Calculated properties

At the rVV10 level, HgSbP [P3m1] (remark: without LO-TO splitting) shows a highest optical phonon frequency at Γ of 322 cm-1. According to DFT-LDA, Al5Ti3 [Pmm2] has an average volume per atom of 16 A^3/atom. According to PET-OMAD-S (machine-learned potential), Ga2Rh [I4/mcm] has an average volume per atom of 16 A^3/atom. At the DD-RSH-CAM level, K2CaIBr3 [Cm] shows a calculated lowest direct band-gap energy E_dir of 6.181 eV. According to DFT-LDA, Ti2Si [P-62m] has a DOS within ~0.2 eV of E_F of 0.580 states/eV per atom. According to Stillinger-Weber (force field), Hg4ZnS2Te3 [R3m] has a bulk modulus B of 51 GPa. According to EAM (force field), FePd2Cu [P4/mmm] has an average volume per atom of 13 A^3/atom. According to HSE06 hybrid DFT, Zr3Pb4O10 [I4/mmm] has a calculated energy band gap of 3.1 eV. According to r2SCAN meta-GGA, Zn3AsBrCl2 [Pm] has an average volume per atom of 26 A^3/atom. According to HSE06+D3, AgCuN2C2O2 [C2/m] has an average volume per atom of 15 A^3/atom. At the DFT (PBEsol) level, In3PAsSb [P3m1] shows a G_H of 23.28 GPa, a VRH Young's modulus of 60.86 GPa, an elastic modulus C11 of 86.70 GPa, an elastic modulus C12 of 38.79 GPa, an elastic modulus C13 of 30.95 GPa and an elastic modulus C33 of 99.08 GPa. According to MACE-MPA-0 (machine-learned potential), CuPdP [P4/nmm] has an average volume per atom of 14 A^3/atom. According to r2SCAN meta-GGA, Sc3RbK2S6 [Cm] has a formation energy per atom of -2.0 eV per atom. At the DD-r²SCANH level, ZnMg4O5 [I4/mmm] (under an applied pressure of 3 GPa) shows a calculated lowest direct band-gap energy E_dir of 7.233 eV. At the BEEF-vdW level, WMoS4 [P-6m2] (-2% uniaxial strain along [11-20]) shows an average volume per atom of 19 A^3/atom. According to r2SCAN meta-GGA, In3B2P2Sb3 [R3m] has a calculated energy band gap of 0.0 eV.